Simulation summary

| Crystal | Space group | Case | Functional | Lattice constant a [Å] | Lattice constant b [Å] | Lattice constant c [Å] | Mean distance from the doped site to its 4 nearest neighbours [Å] | Change in volume per atom [%] |
|---|---|---|---|---|---|---|---|---|
| orthorhombic O7P2Zr | Pnnm, no. 58 | Si substitutional on P, 1/8 substitution | hybrid DFT (HSE06) | 6.817 | 8.468 | 5.406 | 1.606 | 0.046 |